Calculated properties

gas-phase reaction between BBr3 and CH3 yielding BBr2 and CH3Br by abstraction by ωB97M-V//ωB97X-D3(BJ) (remark: this method missed its lab check on activation energies; the saddle lies below the separated products) → activation enthalpy ΔH‡ at 298 K for the doublet pathway from isolated reactants 114.5 kJ/mol
reaction AlCl3(g) + SiH4(g) → Al(SiH3)Cl2(g) + HCl(g) by CCSD(T)//ωB97X-D3(BJ) (remark: not checked against measurements) → activation enthalpy ΔH‡ at 298 K for the singlet pathway from isolated reactants 167.7 kJ/mol
gas-phase reaction Zr(NHtBu)(NMe2)3 → Zr(NH2)(NMe2)3 + Me2C=CH2 by CCSD(T)//PBE0-D3(BJ) (remark: not checked against measurements) → one-step enthalpic barrier at 298 K 280.5 kJ/mol
gas-phase reaction AlH2(OMe) → AlH + MeOH by PBE0-D3(BJ) (remark: not checked against measurements) → one-step enthalpic barrier at 298 K 280.2 kJ/mol, ΔS^‡ for one step at 298 K, 1 bar 8 J/(mol K)
gas-phase reaction SbI3 + HF → SbFI2 + HI by ωB97M-V//PBE0-D3(BJ) (remark: not checked against measurements; the barrier from the reactants' complex may be much higher) → single-step enthalpy of the transition state relative to separated reactants at 298 K 68.7 kJ/mol, one-step Gibbs free energy barrier at 298 K and 1 bar relative to the separated reactants 107 kJ/mol, one-step Gibbs free energy barrier at 500 K and 1 bar relative to the separated reactants 135 kJ/mol, one-step Gibbs free energy barrier at 700 K and 1 bar relative to the separated reactants 162 kJ/mol
gas-phase reaction SiF3(NHtBu) → SiF3(NH2) + Me2C=CH2 by ωB97M(2)//PBE0-D3(BJ) (remark: not checked against measurements) → one-step enthalpic barrier at 298 K 285.5 kJ/mol
gas-phase ligand exchange Ru(C2H5)Cp(CO)2 + SiH2Cl2 → RuHCp(CO)2 + SiHCl2CH2CH3 by r²SCAN-D4//ωB97X-D3(BJ) (remark: not checked against measurements; part of the path wasn't followed, so the barrier may be higher) → activation enthalpy ΔH‡ at 298 K for the singlet pathway from isolated reactants 168.1 kJ/mol
gas-phase reaction SiMe3(NC4H8) + H2O → SiMe2(NC4H8)(OH) + CH4, NC4H8: pyrrolidino by PBE0-D3(BJ) (remark: not checked against measurements; the barrier from the reactants' complex may be much higher) → single-step enthalpy of the transition state relative to separated reactants at 298 K 172.4 kJ/mol, activation entropy at 298 K and 1 bar for a single step, relative to separated reactants -171 J/(mol K)
gas-phase protolysis CoCp2 + HI → CoCpI + CpH by ωB97M-V//ωB97X-D3(BJ) (remark: this method missed its lab check on activation energies) → activation enthalpy ΔH‡ at 298 K (quartet pathway, relative to isolated reactants) 60.2 kJ/mol
gas-phase reaction AlH2(tBu) → AlH3 + Me2C=CH2 by PBE0-D3(BJ) (remark: the same calculation in ωB97M-V missed its lab check) → one-step enthalpic barrier at 298 K 106.3 kJ/mol, ΔS^‡ for one step at 298 K, 1 bar -19 J/(mol K)
protonolysis reaction Si(CH3)4(g) + HCOOH(g) → Si(CH3)3(OCHO)(g) + CH4(g) by CCSD(T)//ωB97X-D3(BJ) (remark: the same calculation in ωB97M-V missed its lab check on activation energies) → activation enthalpy ΔH‡ at 298 K for the singlet pathway from isolated reactants 175.8 kJ/mol
gas-phase reaction between SiHCl3 and CH3 yielding SiHCl2 and CH3Cl by abstraction by PW6B95-D3(BJ)//ωB97X-D3(BJ) (remark: the same calculation in ωB97M-V missed its lab check on activation energies) → activation enthalpy ΔH‡ at 298 K for the doublet pathway from isolated reactants 120.0 kJ/mol
gas-phase addition MoO2(acac)2 + NH3 → MoO(acac)2(NH2)(OH), acac: acetylacetonate by PW6B95-D3(BJ)//ωB97X-D3(BJ) (remark: not checked against measurements) → activation enthalpy ΔH‡ at 298 K for the singlet pathway from isolated reactants 134.8 kJ/mol
the gas-phase reaction SiMe4 + HF → SiMe3F + CH4 by PBE0-D3(BJ) (remark: not checked against measurements; the barrier from the reactants' complex may be much higher) → single-step enthalpy of the transition state relative to separated reactants at 298 K 138.3 kJ/mol, activation entropy at 298 K and 1 bar for a single step, relative to separated reactants -131 J/(mol K)
gas-phase reaction SiMe2(NMe2)2 → SiHMe2(NMe2) + MeN=CH2 by ωB97M-V//PBE0-D3(BJ) (remark: not checked against measurements) → one-step enthalpic barrier at 298 K 327.8 kJ/mol, single-step barrier height in Gibbs free energy at 298 K and 1 bar 331 kJ/mol, single-step barrier height in Gibbs free energy at 500 K and 1 bar 332 kJ/mol, single-step barrier height in Gibbs free energy at 700 K and 1 bar 333 kJ/mol
vapor-phase abstraction reaction of Zn(C2H5)2 with hydrogen atoms producing Zn(C2H4)(C2H5) and H2 by PW6B95-D3(BJ)//ωB97X-D3(BJ) (remark: the same calculation in ωB97M-V missed its lab check on activation energies) → activation enthalpy ΔH‡ at 298 K for the doublet pathway from isolated reactants 14.3 kJ/mol
gas-phase reaction Zr(N(CH3)2)3Cp → Zr(CH3NCH2)(N(CH3)2)Cp + HN(CH3)2 by ωB97M(2)//PBE0-D3(BJ) (remark: the same calculation in ωB97M-V missed its lab check on main-group barriers; the saddle lies below the separated products) → enthalpy barrier at 298 K for one step 128.0 kJ/mol
gas-phase reaction MoH2Cp2 + Si(OH)(OSiH3)3 → MoHCp2(OH) + SiH(OSiH3)3, second reactant: a molecular model of a lone silanol; surface modeled: silica by PBE0-D3(BJ)//ωB97X-D3(BJ) (remark: not checked against measurements) → activation enthalpy ΔH‡ at 298 K for the singlet pathway from isolated reactants 175.0 kJ/mol
gas-phase abstraction Ni(tmeda)Cl2 + H → Ni(CH3N(CH2)CH2CH2N(CH3)CH3)Cl2 + H2, tmeda: tetramethylethylenediamine by r²SCAN-D4//ωB97X-D3(BJ) (remark: the same calculation in ωB97M-V missed its lab check on activation energies; spin-contaminated) → activation enthalpy ΔH‡ at 298 K for the doublet pathway from isolated reactants -13.7 kJ/mol
gas-phase reaction Si2Cl6 + HF → SiFCl3 + SiHCl3 by r²SCAN-D4//PBE0-D3(BJ) (remark: not checked against measurements; the barrier from the reactants' complex may be much higher) → single-step enthalpy of the transition state relative to separated reactants at 298 K 152.1 kJ/mol
gas-phase reaction MoO2Br2 + B(OH)(OSiH3)2 → MoO(OB(OSiH3)2)(OH)Br2, second reactant: a molecular model of boron's hydroxyl; surface modeled: silica by r²SCAN-D4//ωB97X-D3(BJ) (remark: not checked against measurements; part of the path wasn't followed, so the barrier may be higher) → activation enthalpy ΔH‡ at 298 K for the singlet pathway from isolated reactants 69.8 kJ/mol
gas-phase reaction SiH3(OSiH3) → SiH2 + SiH3(OH) by ωB97M-V//PBE0-D3(BJ) (remark: not checked against measurements) → one-step enthalpic barrier at 298 K 335.1 kJ/mol, single-step barrier height in Gibbs free energy at 298 K and 1 bar 334 kJ/mol, single-step barrier height in Gibbs free energy at 500 K and 1 bar 331 kJ/mol, single-step barrier height in Gibbs free energy at 700 K and 1 bar 328 kJ/mol
gas-phase reaction Mo(cyclo[CH2CHCHCHCHCHCH])(CO)2 + cyclo[NHSiH2NHSiH2] → MoH(cyclo[CH2CHCHCHCHCHCH])(cyclo[NSiH2NHSiH2])(CO)2, second reactant: a molecular model of a silazane ring of two Si; surface modeled: silicon nitride by r²SCAN-D4//ωB97X-D3(BJ) (remark: not checked against measurements; a structure keeps a stray imaginary mode) → activation enthalpy ΔH‡ at 298 K for the singlet pathway from isolated reactants -11.7 kJ/mol
oxidative addition reaction CuCl + HI → CuHClI in the gas phase by PBE0-D3(BJ)//ωB97X-D3(BJ) (remark: the same calculation in ωB97M-V missed its lab check on activation energies) → ΔH‡ (298 K, triplet path, vs. separated reactants) 196.5 kJ/mol